Calculated properties

P-4m2 GaAlAs2 with 3.4×10²⁰ Be atoms/cm³ occupying 3.12% of the Ga positions, ordered alloy, periodic array of neutral dopants, at the undoped r2SCAN lattice, no spin-orbit coupling
functional: DFT (r2SCAN)
remark: not checked against measurements
Fermi level position below the valence band maximum: 0.119 eV
distance of the Fermi level below the bottom of the conduction band: 1.573 eV

calcium-doped InSb (F-43m) with a dopant concentration of 4.5×10²⁰ atoms/cm³ (3.12% of the indium replaced), periodic array of neutral dopants, at the undoped r2SCAN+rVV10 lattice, no spin-orbit coupling
functional: HSE06 on r2SCAN geometries
remark: not checked against measurements
rigid-band Fermi energy measured downward from the valence band edge of the dopant-free host at matched hole density: 0.203 eV
rigid-band density of states at the Fermi level of the undoped host at the same hole concentration: 3.5e+21 per eV per cm³

InAs (F-43m) with Hg on 3.12% of the In sites (5.6×10²⁰ cm⁻³), periodic array of neutral dopants, at the undoped r2SCAN+rVV10 lattice, no spin-orbit coupling
functional: LAK on r2SCAN geometries
remark: not checked against measurements
E_VBM − E_F of the pure host at equal hole concentration with a homogeneous compensating background charge: 0.175 eV

P-4m2 InAlP2 with 6.8×10²⁰ Cd atoms/cm³ occupying 6.25% of the In positions, ordered alloy, periodic array of neutral dopants, at the undoped r2SCAN lattice, no spin-orbit coupling
functional: LAK on r2SCAN geometries
remark: not checked against measurements
E_VBM − E_F of the pure host at equal hole concentration with a homogeneous compensating background charge: 0.199 eV